Formula & Symmetry & Method & Elastic constant (C44) [GPa] & Elastic constant (C55) [GPa] & Elastic constant (C66) [GPa] & Elastic constant (C14) [GPa] & Elastic constant (C15) [GPa] & Elastic constant (C16) [GPa] \\
\hline
MgNb$_4$O$_{10}$ & P1, #1 & r²SCAN & 75.4 & 78.9 & 102 & 17.9 & -4.9 & -0.9 \\